Calculated properties

## TiAl3 (titanium trialuminide) (I4/mmm, no. 139)
r²SCAN results
ΔHf: -0.44 eV per atom
observed: TiAl3 (DO22, I4/mmm): formation enthalpy -146.4 kJ/mol, or -0.3793 eV/atom (298 K)

## AuSmSb2(113) surface (P4/nmm, no. 129)
r²SCAN results
surface energy σ: 0.75 J m-2